Within the Bethe-Salpeter equation (on r²SCAN's bands), KGeF5 (P212121, orthorhombic) (gap: G0W0) is found to have a lowest singlet exciton binding energy from the Bethe–Salpeter equation of 2.472 eV, an energy offset ΔE of the lowest optically bright exciton from the lowest singlet state of 461 meV, an E(first non-dark singlet) − E(S_1) of 3 meV, a total oscillator strength per unit volume of the lowest-energy bright exciton of 0.32 per nm³, an oscillator strength of the first bright exciton along its strongest polarization direction of 1.0 per nm³ and a singlet–triplet energy gap ΔE_ST of 273.8 meV.
Within scattering in proportion to the density of states in r²SCAN with spin-orbit coupling, TiSe3 (Pmmn, orthorhombic) (temperature: 600) is found to have an undoped Seebeck coefficient at 600 K (scattering rate proportional to the DOS) of 94 μV K⁻¹.
Within r²SCAN, from the optical spectrum, TiSCl (Pmmn, orthorhombic) (wavelength: 443, thickness: 10) is found to have a free-carrier plasma frequency ω_p of 3.65 eV.
Sr2CdWO6 (P21/c) was studied in r2SCAN meta-GGA, where its ρ_calc equals 6.90 g/cc, its formation energy ΔE_cp relative to the most competing phases equals -14 meV per atom and its E_coh equals 5.60 eV per atom.
Within r²SCAN+rVV10, RbBeBr3 (Immm, orthorhombic) is found to have a static relative permittivity of 6.
Within DD-RSH-CAM with spin-orbit coupling, Ba3SbI3 (Pmmm, orthorhombic) is found to have a computed difference between the lowest direct and fundamental band gaps (E_dir − E_g) in DD-RSH-CAM of 0.07 eV.
Zn4BAsO4 (I-4) was studied in DD-r²SCANH with spin-orbit coupling, where its computed energy band gap equals 2.2 eV.
La2ZnO4 (I4/mmm, tetragonal) was studied in HSE06 hybrid DFT, where its computed energy band gap equals 2.0 eV.
Within r2SCAN meta-GGA, Sr2CoTaO6 (Fm-3m, cubic) is found to have an average volume per atom of 12 Å3/atom.
Within GGA-PBEsol, Na2TiNiH6 (P4/mmm, tetragonal) is found to have an average volume per atom of 9 Å3/atom.
BaAg2Te2 (P-3m1, trigonal) was studied in r²SCAN+rVV10, where its electron effective mass m* equals 0.16 m_0.
Within r²SCAN+rVV10, WO3 (R3c, rhombohedral) is found to have a ΔH_f of -2.3 eV per atom. Experimentally, WO3 (P21/c) has a formation enthalpy of -201.45 kcal/mol (298 K, yellow form).
Within GGA-PBE, Sc3ZrS4 (Pm-3m, cubic) is found to have an average volume per atom of 18 Å3/atom.
Within r2SCAN meta-GGA, Zr2SnO5 (P21/c, monoclinic) is found to have a computed Kane energy E_P of the lowest direct interband transition of 0.00 eV.
Cs3AuI2 (P-3m1, trigonal) was studied in HSE06 hybrid DFT, where its computed E_g^dir equals 3.83 eV.
Within RPBE, CrB-type CaSi (Cmcm) (compare: elements) is found to have an E_g (RPBE) of 0.00 eV.